DFT results

Mo, +2.4% uniaxial deformation along [001], cell otherwise fixed / HSE06 / density of states within about 0.2 eV of the Fermi level 0.431 states/eV per atom / mean Fermi velocity 9.870 10⁵ m/s
Pt3Sc2Zn3Zr (space group Amm2, no. 38) / HSE12 / density of states within about 0.2 eV of the Fermi level 0.578 states/eV per atom
Bi4MgPd3Sr2 (space group P-4m2, no. 115) / GGA-PBEsol (remark: doubtful) / density of states within about 0.2 eV of the Fermi level 0.337 states/eV per atom
Al3MnNi2Y3 (space group P-62m, no. 189), (0001)-plane biaxial strain: -2.25% / LDA / density of states within about 0.2 eV of the Fermi level 0.854 states/eV per atom / spin polarisation near the Fermi level -6.75 % / largest spin moment on one atom 2.301 μB
BaMn4P4Y (space group P4/mmm, no. 123), at p = 3 GPa / HSE06 / density of states within about 0.2 eV of the Fermi level 0.280 states/eV per atom / spin polarisation near the Fermi level -30.67 % / largest spin moment on one atom 4.129 μB
Al4CuNiRh2 (space group Amm2, no. 38), at p = 20 GPa / LDA / density of states within about 0.2 eV of the Fermi level 0.352 states/eV per atom
NSc4Si2 (space group I4/mmm, no. 139) / WC / density of states within about 0.2 eV of the Fermi level 0.868 states/eV per atom
Ga5Ru4Zn (space group P4/mmm, no. 123) / GGA-PBEsol / density of states within about 0.2 eV of the Fermi level 0.578 states/eV per atom / elastic constant C11 266.7 GPa / elastic constant C12 153.5 GPa / elastic constant C13 134.0 GPa / elastic constant C33 292.3 GPa
ZnGa3 (space group P4/mmm), +1.5% uniaxial strain along [110] / r²SCAN / density of states within about 0.2 eV of the Fermi level 0.371 states/eV per atom / mean Fermi velocity 12.64 10⁵ m/s / uniaxial stress, positive in tension 1.131 GPa
CuZn5 (space group P4/mmm, no. 123) / r²SCAN / density of states within about 0.2 eV of the Fermi level 0.303 states/eV per atom
Fe7Ni3 (space group C2/m, no. 12) / BEEF-vdW / density of states within about 0.2 eV of the Fermi level 0.999 states/eV per atom / spin polarisation near the Fermi level -36.94 % / largest spin moment on one atom 2.460 μB
Mg4Pd3Zn (space group R-3m, no. 166) / WC / density of states within about 0.2 eV of the Fermi level 0.350 states/eV per atom
TaW2S2Se4 (space group P3m1) / TASK / density of states within about 0.2 eV of the Fermi level 0.404 states/eV per atom
A15 Mo3Pt (space group Pm-3n, no. 223) / r²SCAN (remark: doubtful) / density of states within about 0.2 eV of the Fermi level 0.877 states/eV per atom
Mo3Co3Cu (space group R3m), at 12 GPa / r²SCAN / density of states within about 0.2 eV of the Fermi level 0.732 states/eV per atom / spin polarisation near the Fermi level -18.70 % / largest spin moment on one atom 1.650 μB
ZrNbSnS6 (space group Cm) / OFR2 / density of states within about 0.2 eV of the Fermi level 0.320 states/eV per atom